Simulation summary

At the r2SCAN meta-GGA level, the (110) face of MgAu2O4 in No. 80 shows a surface energy of 1.47 J/m². According to r²SCAN+rVV10, the (11-20) surface of BiInSe3 in R3m has a surface energy of 0.57 J/m².